Computed values

Q: What does vdW-DF-cx give for a (0 0 1) slab of intermetallic NiCu in C2/m, no. 12 (film thickness 12.7 Å) (remark: doubtful)?
A: The work function φ is 4.59 eV.

Task: estimate the r2SCAN meta-GGA result for a (0 0 1) slab of zirconium tantalum carbide (ZrTaC2) in P4/nmm, no. 129 (film thickness 9.1 Å) (remark: doubtful).
Answer: work function φ 3.15 eV

Q: What does r2SCAN meta-GGA give for the (100) surface of CaIrSn3 in I4mm (9.5 Å film)?
A: The work function φ is 4.08 eV.

Task: estimate the DFT (PBEsol) result for the (010) surface of Y3C in Immm (7.4 Å film).
Answer: work function φ 2.76 eV

Task: estimate the DFT-LDA result for a (10-10) slab of intermetallic Hf3AuCu2Zn3 in P-62m, no. 189 (film thickness 6.0 Å).
Answer: work function φ 4.10 eV

Task: estimate the WC result for a (1 0 1) slab of intermetallic Y5Zn in P4/mmm, no. 123 (film thickness 10.2 Å).
Answer: work function φ 2.29 eV

Task: estimate the DFT-LDA result for the (10-10) surface of ScZr8 in P6/mmm (22.3 Å film).
Answer: work function φ 3.74 eV

Task: estimate the HSE12s result for a (1 0 0) slab of intermetallic Ag7Cu2 in C2/m, no. 12 (film thickness 13.0 Å).
Answer: work function φ 3.92 eV